Calculated properties

In$_{3}$Sb$_{3}$SeS$_{5}$Te$_{3}$, 2D sheet; PBE+D3 (remark: doubtful: it includes the strain energy of another functional's geometry); mixing energy relative to isostructural InSbSe$_{2}$Te and InSbS$_{2}$Te sheets 4.445 meV per atom